Calculated properties

crystal & theory & remark & result \\
\hline
SiF$_2$CH$_3$ bound to the silicon-terminated (10$\bar{1}$1) face of hexagonal-phase MoSi$_2$ & rev-vdW-DF2 & some starts fell apart, so it may be short-lived & Bader net charge Q$_{ads}$ 0.05 e; work function shift on adsorption at 1 adsorbate per 1.07 nm² -0.05 eV; wavenumber of the stiffest harmonic adsorbate mode 3032 1/cm \\
CHCH$_2$OH on Ru(0001) & r2SCAN+rVV10//rev-vdW-DF2 & the same calculation in rev-vdW-DF2 missed its lab check & formation energy relative to CH$_4$(g), H$_2$O(g) and H$_2$(g) 1.60 eV \\